DFT results

HSE gives a vacant O site (VO) in orthorhombic Si2N2O [Cmc2_1] (lowest formation energy configuration for each q) (remark: the supercell may bias an open shell's anisotropy; not checked against measurements) a dΔE_f/dε for (001) in-plane biaxial strain (positive in tension), q = -1, εF = 0 at the VBM of 174 meV/% and a strain sensitivity of the charged-state formation energy at the VBM, q = -1, uniaxial tensile stress along [100], signed per unit tensile strain of 134 meV/%.
HSE gives a Pd atom occupying a Si lattice site (PdSi) in beta-Si3N4 (lowest formation energy configuration for each q) (remark: the spin is unsure; the supercell may bias an open shell's anisotropy; not checked against measurements) a dΔE_f/dε for (001) in-plane biaxial strain (positive in tension), q = -1, εF = 0 at the VBM of -265 meV/%, a strain derivative of the defect formation energy for uniaxial stress along [100] (tensile strain positive), charge state -1, EF at the VBM, minimum over defect orientations of -121 meV/% and a max ∂E_form/∂ε for [100] uniaxial stress, tension positive, maximum taken over orientations, charge state q = -1, εF = VBM of -35 meV/%.
HSE predicts that the F-C pair (FO–CO) in ferroelectric orthorhombic HfO2 (lowest formation energy configuration for each q) (remark: unreliable, as a carrier is only weakly bound; not checked against measurements) has a dΔE_f/dε for (001) in-plane biaxial strain (positive in tension), q = -3, εF = 0 at the VBM of -124 meV/% and a strain sensitivity of the charged-state formation energy at the VBM, q = -3, uniaxial tensile stress along [100], signed per unit tensile strain of 24 meV/%.
HSE predicts that a Ni atom occupying an Y lattice site (NiY) in bixbyite Y2O3 (lowest formation energy configuration for each q) (remark: the supercell may bias an open shell's anisotropy; not checked against measurements) has a minimum dE_f/dε over defect orientations for biaxial tensile strain in the (001) plane, charge state 0 of 79 meV/%, a largest (most positive or least negative) strain derivative of the formation energy among defect orientations, (001) biaxial tension, q = 0 of 155 meV/%, a strain derivative of the defect formation energy for uniaxial stress along [110] (tensile strain positive), charge state 0, minimum over defect orientations of 10 meV/% and a maximum ∂E_form/∂ε over orientations, uniaxial tension along [110] with lateral relaxation, charge state 0 of 114 meV/%.
DD-r²SCAN gives a Cr atom occupying a Zr lattice site (CrZr) in m-ZrO2 (lowest formation energy configuration for each q) (remark: the supercell may bias an open shell's anisotropy; not checked against measurements) a strain derivative of the formation energy in charge state 0 under tensile biaxial strain in the (001) plane of 199 meV/% and a strain derivative of the defect formation energy under uniaxial tension along [100], charge state 0 of 24 meV/%.
HSE gives interstitial Ru in α-Al2O3 [R-3c] (in its lowest form at each charge) (remark: the supercell may bias an open shell's anisotropy; not checked against measurements) a dΔE_f/dε for (001) in-plane biaxial strain (positive in tension), q = +3, εF = 0 at the VBM of -11 meV/% and a strain sensitivity of the charged-state formation energy at the VBM, q = +3, uniaxial tensile stress along [100], signed per unit tensile strain of -4 meV/%.
r²SCAN predicts that a Hg atom occupying a Ga lattice site (HgGa) in β-Ga2O3 (lowest formation energy configuration for each q) (remark: the supercell may bias an open shell's anisotropy; not checked against measurements) has a strain derivative of the formation energy in charge state 0 under tensile biaxial strain in the (001) plane of -195 meV/% and a strain derivative of the defect formation energy under uniaxial tension along [100], charge state 0 of -13 meV/%.
DD-r²SCAN gives a Co atom occupying a Hf lattice site (CoHf) in monoclinic HfZrO4 [Pc] (ordered alloy, ground-state structure in each charge state) (remark: the supercell may bias an open shell's anisotropy; not checked against measurements) a dΔE_f/dε for (001) in-plane biaxial strain (positive in tension), q = -1, εF = 0 at the VBM of 38 meV/% and a strain sensitivity of the charged-state formation energy at the VBM, q = -1, uniaxial tensile stress along [100], signed per unit tensile strain of 6 meV/%.